Simulation summary

According to r²SCAN, Zn-doped Σ9 (114)[1-10] symmetric tilt grain boundary in bcc Mo (area per solute atom of 0.84 nm²) (remark: not checked against measurements) has a surface binding energy of the solute relative to a substitutional site in bulk Mo, negative for binding, for the site inherited from the cleaved boundary of -1.67 eV.